HISS+SOC gives ordered Si<sub>0.5</sub>Ge<sub>0.25</sub>Sn<sub>0.25</sub>(100) in #10 (hydrogen-terminated film, 6.7 Å thick) an EA of 3.62 eV.
DFT (r2SCAN) predicts that a sheet of Mo2Se3Te (remark: doubtful) has an EA of 4.24 eV.
DFT (PBEsol) predicts that the (10-11) surface of Ti2Se3 in R-3c (5.2 Å film) has an EA of 4.71 eV.
hybrid DFT (HSE06) gives the (110) face of KNaPdSe<sub>2</sub> (potassium sodium palladium selenide) in #36 (film 7.1 angstroms in thickness) an EA of 2.92 eV.
DFT (PBEsol) predicts that the (100) face of PbSnSe<sub>2</sub> (lead tin selenide) in #129 (film 8.7 angstroms in thickness) has an EA of 3.75 eV.
hybrid DFT (HSE06) predicts that ordered ZnSe<sub>0.5</sub>Te<sub>0.5</sub>(110) in #122 (film 10.4 angstroms in thickness) has an EA of 3.36 eV.
DFT-LDA predicts that a two-dimensional (2D) nanosheet of PH<sub>4</sub>I in #129 (3 layers thick) has an EA of 3.72 eV.
hybrid DFT (HSE06) gives the (11-20) face of Pb<sub>2</sub>TaRuO<sub>6</sub> (lead tantalum ruthenium oxide) in #148 (film 8.5 angstroms in thickness) an EA of 3.80 eV.
r2SCAN+rVV10 predicts that YTaN<sub>2</sub>O(100) in #62 (film 11.4 angstroms in thickness) has an EA of 3.26 eV.
hybrid DFT (HSE06) predicts that the (100) surface of Cs3H2F in I4/mmm (6.5 Å film) has an EA of 0.83 eV.
DFT (r2SCAN) gives ordered In<sub>0.25</sub>Ga<sub>0.75</sub>N(100) in #121 (film 11.6 angstroms in thickness) an EA of 3.94 eV.
DFT (PBEsol) predicts that the (11-20) surface of Sr2CdO3 in P-3m1 (10.6 Å film) has an EA of 2.18 eV.
DFT (r2SCAN) predicts that the (010) face of MgCdZnTe<sub>3</sub> (magnesium cadmium zinc telluride) in #44 (film 11.2 angstroms in thickness) has an EA of 3.45 eV.
DFT (r2SCAN) gives the (10-10) surface of Rb2AgCoCl6 in P-3m1 (17.8 Å film) an EA of 4.05 eV.
HISS predicts that the (100) surface of Sr2CdSb2 in Cmc21 (9.5 Å film) has an EA of 3.00 eV.
r2SCAN+D3(BJ)-ATM+SOC gives a sheet of InGaSTe in R3m (2 layers) (remark: doubtful) an EA of 4.87 eV.
TM predicts that the (100) surface of CsNa2TaS4 in I-42m (14.4 Å film) has an EA of 3.45 eV.
sX-LDA predicts that a two-dimensional (2D) nanosheet of Hf<sub>2</sub>SnS<sub>4</sub>Se<sub>2</sub> in #8 (1L nanosheet) (remark: doubtful) has an EA of 5.60 eV.
HISS gives ordered Sc<sub>0.5</sub>In<sub>0.25</sub>Al<sub>0.25</sub>N(110) in #99 (film 4.5 angstroms in thickness) an EA of 1.84 eV.
HISS gives the (100) surface of Ba2InO3Cl in P4/nmm (4.2 Å film) an EA of 2.56 eV.
optB88-vdW predicts that Pb<sub>2</sub>CdS<sub>2</sub>Se(010) in #1 (film 4.2 angstroms in thickness) has an EA of 3.49 eV.
DFT (r2SCAN) gives the (11-20) surface of Cs2K2HgSb2 in R-3m (12.2 Å film) an EA of 1.84 eV.
DFT-LDA predicts that ScCuOS(11-20) in #166 (film 9.0 angstroms in thickness) has an EA of 4.17 eV.
PBEsol+D3 gives ordered CaSe<sub>0.8</sub>Te<sub>0.2</sub>(001) in #87 (film 9.0 angstroms in thickness) an EA of 2.28 eV.